Calculated properties

| Formula | Case | Functional | Remark | Result |
|---|---|---|---|---|
| clean (100)-oriented TiN surface | reaction IMe → C5H7N2* + H* (by C-H scission, with the H going to the surface's N; IMe = 1,3-dimethylimidazol-2-ylidene), cell footprint 1.16 nm² | rev-vdW-DF2//r2SCAN+rVV10 | not checked against measurements | reaction energy (from the separated reactants to the adsorbed products) -0.60 eV |
| O₂ molecule at an interstitial site in amorphous InGaZnO with an In:Ga:Zn ratio of 5:1:3 | at a site beside a void where it rests at charge 0 as a triplet O2 molecule, with O bonded to Zn at 2.47 Å, In at 2.64 Å, and O bonded to Zn at 2.40 Å | DD-PBE0 | a learned potential made the glass; not checked against measurements, and a related check on crystals missed; one site in one model; includes a lasting rearrangement of the glass | effective correlation energy U 0.65 eV |
| bare Ru(0001) versus AlN(0001), with NH2 on three in four of the top Al atoms and NH3 on the rest | initial uptake of tricarbonyl(trimethylenemethane)ruthenium after the inhibitor (dimethylamino)trimethylsilane (100 Pa; a full layer wherever it stays), precursor at 10 Pa | transition-state theory on r2SCAN+rVV10 (no better than guessing on published processes) | this method missed its lab check on sticking probabilities; first steps on ideal surfaces, not a film's selectivity; this approach missed its lab check on selectivity; uptake on AlN may be too low; uptake on Ru(0001) is rough | log10 of the uptake rate on Ru(0001) over that on AlN (150 °C) 5.1; log10 of the uptake rate on Ru(0001) over that on AlN (250 °C) 3.8; log10 of the uptake rate on Ru(0001) over that on AlN (350 °C) 2.9 |
| amorphous TiO₂ with 4.1 OH/nm² | reaction Ru(dmbd)(CO)3 → Ru(dmbd)(CO)2* + CO (Ru(dmbd)(CO)3 = tricarbonyl(2,3-dimethylbutadiene)ruthenium), cell footprint 1.46 nm² | optB88-vdW//r2SCAN+rVV10 | not checked against measurements; one patch of a glass that a learned potential made | reaction energy (from the separated reactants to the adsorbed products) 0.15 eV; reaction energy (from the separated reactants to the separated products) 0.47 eV; desorption energy of the gaseous product 0.32 eV |
| amorphous mixed oxide of indium, gallium and zinc in the atomic proportions 2:1:3 | Zn atom (bonded to 5 O; 2.73 Å from the defect) at interstitial H (charge -1; as H on metal; nearest metals In at 1.7 Å, Ga at 2.6 Å, Zn at 2.7 Å, Ga at 2.8 Å and Zn at 3.1 Å) | DFT-r2SCAN | not checked against measurements; a learned potential made the glass; usually not the lowest form at this charge; includes a lasting rearrangement of the glass; without the cell's charged background, about 0.2 eV higher per unit of positive charge; with the core hole its sign may differ | initial-state Zn 1s binding-energy shift (relative to its element's mean in the defect-free film) -0.57 eV; initial-state Zn 1s binding-energy shift (relative to the same atom without the defect) 0.26 eV |
| a free-standing (110) film of 8 cation layers cut from polar orthorhombic (Pca21) ZrO2 | polar axis c, with 3 × (O replaced by 2 F) on each face per 37 Å² cell | r2SCAN+rVV10 | not checked against measurements; it may have no barrier to the lower form; only metastable | spacing between cation layers 7 and 8 (counted from the face with the higher vacuum level) 1.673 Å |
| gaseous InMe3(NCMe) | name: (acetonitrile)trimethylindium | ωB97X-D3(BJ) | - | zero-point energy 4.157 eV |
| gas-phase dissociative ionization e⁻ + InMe(acac) → InMe⁺ + acac + 2 e⁻ | acac: acetylacetonato | r2SCAN-D4//ωB97X-D3(BJ) | not checked against measurements | thermochemical threshold energy at 0 K 9.81 eV |
| Al₂O₃(0001) (α phase, clean surface) | surface O atom (bonded to 2 Al, and to Si of the adsorbate; 0.4 Å above the adsorbate-free surface's top heavy atom) beside reacted SiMe3(OMe) (split into C3H9OSi (on Al and O) and CH3 (on Al)), surface coverage 0.73 nm⁻² | r2SCAN+rVV10 | other products may be lower | shortest bond length O-Al 1.94 Å; longest bond length O-Al 2.02 Å; bond length O-Si (to the adsorbate) 1.67 Å |
| clean β-Ga₂O₃(010) surface | - | r2SCAN on r2SCAN+rVV10 geometries | the surface is metastable, as it has a lower form | electronic dielectric constant (in the middle of a thin slab, along its normal) 3.9 |
| gas-phase oxidative-addition pathway from RhCl(CO) + CH₄ to RhH(CH₃)Cl(CO) | - | PBE0-D3(BJ)//ωB97X-D3(BJ) | the same calculation in ωB97M-V missed its lab check on activation energies | activation enthalpy at 298 K (from separated reactants, singlet path) -1.6 kJ/mol |
| amorphous mixed oxide of indium, gallium and zinc in the atomic proportions 4:2:3 | O atom (bonded to 1 In, 1 Ga and 2 Zn; 3.26 Å from the defect) at interstitial H (charge +1; as a hydroxyl; nearest metals Ga at 2.4 Å, In at 2.7 Å, Ga at 2.8 Å, In at 2.8 Å and In at 2.8 Å) | HSE06 on r2SCAN geometries | such values missed their lab check; a learned potential made the glass | quadrupole coupling C_Q of ¹⁷O -2.25 MHz |
| gas-phase dissociative electron attachment e⁻ + ZnEt2(SMe2) → ZnEt(SMe2)⁻ (as loosely held pieces) + C2H5 | - | ωB97M-V//ωB97X-D3(BJ) | not checked against measurements | thermochemical threshold energy at 0 K 2.08 eV |
| the gas-phase dissociative ionization e⁻ + TiCl3(O2CH) → TiCl2(O2CH) + Cl⁺ + 2 e⁻ | - | ωB97M-V//ωB97X-D3(BJ) | not checked against measurements | thermochemical threshold energy at 0 K 16.00 eV |
| HfO₂/N-incorporated SiO₂ on (001) silicon | model's 3 O atoms bonded to one Hf and one Si in the amorphous SiO2 on the channel's lower face in a stack | PBEsol on HSE06 geometries | atoms' shifts narrowly missed their lab check; one small model of the interface; includes this model's interface dipole | mean initial-state O 1s binding-energy shift (relative to the mean line inside the amorphous SiO2 on the channel's upper face) -0.40 eV; lowest initial-state O 1s binding-energy shift (relative to the mean line inside the amorphous SiO2 on the channel's upper face) -0.59 eV; highest initial-state O 1s binding-energy shift (relative to the mean line inside the amorphous SiO2 on the channel's upper face) -0.21 eV |
| cyclo[CCCH(O)CHCHCH](ads) → CHCHCHCCCHO(ads) on Ir(211) | - | r2SCAN+rVV10//rev-vdW-DF2 | the same calculation in rev-vdW-DF2 missed its lab check | activation barrier from the adsorbed reactant 0.88 eV |